the gas-phase ion-pair formation e⁻ + B2(OH)4 → HOB(OH)B(O)OH⁺ (rearranged) + H⁻ + e⁻, parent molecule: tetrahydroxydiboron by r2SCAN-D4//ωB97X-D3(BJ) (remark: not checked against measurements) → thermochemical threshold energy at 0 K 8.71 eV